GGA-PBEsol run on diffusion of the pair of substitutional S and a vacancy on Ni sites along the coincidence interface of NiAl(110) with N-terminated wurtzite AlN(000-1), domain-matched at 8:11 surface unit cells, 12.4° twist, AlN carrying strains of 3.7% and -2.7% (remark: the same calculation in r2SCAN missed its lab check; an idealized interface) finished: defect segregation energy, E_seg, from the NiAl bulk to the boundary (negative for attraction) = -3.32 eV